Simulation summary

With ωB97M-V//r²SCAN+rVV10, we obtain for the reaction O-Ni(acac)* + N2H4 → O-Ni(NHNH2)* + Hacac (co-reactant's ligand exchange; following O-H* + Ni(acac)2 → O-Ni(acac)* + Hacac; the grafted Ni is bonded to one O and one OH of the surface) on α-cristobalite SiO2(101) with 4.9 single silanols per nm² (1.63 nm² cell) (remark: r2SCAN+rVV10 missed its lab check on barriers; a spin crossing wasn't calculated) an activation barrier (from the adsorbed state) of 1.36 eV, a transition-state energy (relative to the separated reactants) of 0.38 eV, a reverse barrier (largest rise from a minimum to a saddle) of 0.04 eV and an overall barrier (largest rise from any state to a later one, desorption included) of 2.69 eV.